Simulation summary

At the r²SCAN level, cubic CoHfMnZr (F$\bar{4}$3m) shows a permittivity at 633 nm (ε1) of 5.2 and a permittivity at 633 nm (ε2) of 20.
According to r2SCAN+rVV10, Tl3Sc2CrSe6 (C2/m) has a field gradient Vzz (Sc) of 0.40 ×10²¹ V/m², a field gradient's asymmetry (Sc) of 0.90, a quadrupole coupling size (Sc) of 2.12 MHz, a highest NQR line (Sc) of 0.415 MHz, a field gradient Vzz (Cr) of 0.89 ×10²¹ V/m² and a field gradient's asymmetry (Cr) of 0.85.
At the r²SCAN level, tetragonal CoPt$_{6}$V (P4/mmm) shows a shear modulus of 108 GPa, a Young's modulus of 284 GPa, a Poisson ratio of 0.31, a density of 18.2 g/cm³, a hydrostatic bulk modulus of 252 GPa and a universal anisotropy index of 0.32.
At the r2SCAN+U level, monoclinic Ag$_{2}$Cl$_{8}$Cu$_{3}$ (C2/m) shows a formation energy of -0.7 eV/atom.
At the r2SCAN shifted to the HSE06 gap level, monoclinic FLaMo$_{2}$O$_{7}$ (P2/c) shows a refractive index at 589 nm (at 4° from a) of 1.99, a refractive index at 589 nm (nearly perpendicular to the ab plane) of 2.02 and a refractive index at 589 nm (along b) of 2.02.
According to r²SCAN, trigonal BiO$_{6}$Pt$_{2}$ (P$\bar{3}$1m) has a permittivity at 633 nm (ε1) of 6.6 and a permittivity at 633 nm (ε2) of 0.85.
At the r²SCAN level, tetragonal Ba$_{2}$GaPt$_{4}$Sb$_{3}$ (P$\bar{4}$m2) shows a volume of 23 Å³/atom.
At the HSE06 level, triclinic C$_{10}$H$_{16}$N$_{10}$OS$_{2}$ (P$\bar{1}$) shows a theoretical band gap of 3.1 eV.
According to r²SCAN, Li3TcH6 (Pnnm) has a colour CIELAB (L*) of 57, a colour CIELAB (a*) of 5, a colour CIELAB (b*) of 9 and a colour CIELAB (C*) of 11.
At the r2SCAN+rVV10 level, triclinic AmCl$_{4}$ (P$\bar{1}$) shows a nearest neighbours (Cl–Cl) of 2.09 Å and a nearest neighbours (Am–Cl) of 2.70 Å.
According to r²SCAN, tetragonal BCaGa$_{2}$Ni$_{2}$ (P4/mmm) has a resistivity times mean free path along worst axis of 31.2 ×10⁻¹⁶ Ω m².
According to r²SCAN, orthorhombic AsRh$_{6}$Zn$_{5}$ (Immm) has a resistivity times mean free path along worst axis of 15.2 ×10⁻¹⁶ Ω m².
At the r²SCAN level, triclinic AlNb$_{2}$Ta$_{8}$ (P$\bar{1}$) (remark: metallic, and in good metals electrons carry most of the heat) shows a bulk over shear modulus of 3.64, a longitudinal sound speed of 4.27 km/s, a transverse sound speed of 1.92 km/s, a mean sound speed of 2.16 km/s, a Debye temperature of 246 K and a minimum lattice thermal conductivity of 0.66 W/(m K).
According to r2SCAN+rVV10, rhombohedral CsSe$_{2}$U (R$\bar{3}$m) has a reflectance (450 nm) of 19 %, a reflectance (550 nm) of 14 %, a reflectance (633 nm) of 12 % and a reflectance (650 nm) of 11 %.
At the r²SCAN level, tetragonal Mg$_{2}$NiRh (P4/mmm) shows a colour CIELAB (L*) of 83, a colour CIELAB (a*) of -1, a colour CIELAB (b*) of 9 and a colour CIELAB (C*) of 9.
According to r²SCAN, MoRuSi (Pnma) has a mean interband ε2 from 800 to 2500 nm of 48.
According to r2SCAN+U shifted to the HSE06 gap, orthorhombic AlBNi$_{2}$O$_{5}$ (Pbam) has a refractive index at 589 nm (along a) of 1.92, a refractive index at 589 nm (along b) of 1.88 and a refractive index at 589 nm (along c) of 1.82.
According to r²SCAN, Ti2MnIr2AgAl2 (P-4m2) (remark: metallic, and in good metals electrons carry most of the heat) has a bulk over shear modulus of 2.01, a longitudinal sound speed of 5.78 km/s, a transverse sound speed of 3.16 km/s, a mean sound speed of 3.53 km/s, a Debye temperature of 434 K and a minimum lattice thermal conductivity of 1.1 W/(m K).
At the r2SCAN+U+rVV10 level, trigonal Cl$_{7}$Cr$_{3}$S (P3m1) shows an electron density of states mass of 3.6 m_e, an effective density of conduction states at 300 K of 1.7e+20 per cm³, a distance to the next conduction band of its spin of 0.00 eV, a distance to the conduction bottom of the other spin of 0.85 eV, a hole mass of 8.8 m_e and a hole density of states mass of 5.1 m_e.
At the r²SCAN level, tetragonal Au$_{4}$Ca$_{2}$SnZn$_{3}$ (P$\bar{4}$m2) shows a bulk modulus of 77 GPa.
According to r²SCAN, Y2IrAgGa4 (Amm2) has a volume of 19 Å³/atom.
At the r²SCAN level, orthorhombic Al$_{4}$CaGa$_{2}$ (Cmmm) shows an interband ε2 (0.5 eV) of 66, an interband ε2 (0.75 eV) of 36, an interband ε2 (1 eV) of 30, an interband ε2 (1.25 eV) of 34, an interband ε2 (1.5 eV) of 40 and an interband ε2 (2 eV) of 32.
According to r²SCAN, orthorhombic NpSi (Cmcm) has an electrons per atom (filled shells, Np 6d) of 2.5, a band centre from the Fermi level (filled shells, Np 6d) of -2.40 eV, an electrons per atom (filled shells, Np 5f) of 4.1, a band centre from the Fermi level (filled shells, Np 5f) of -0.94 eV, an electrons per atom (filled shells, Si 3p) of 2.6 and a band centre from the Fermi level (filled shells, Si 3p) of -2.86 eV.
At the r²SCAN level, Ba3Sr3Ca (P63/m) shows a volume of 58 Å³/atom.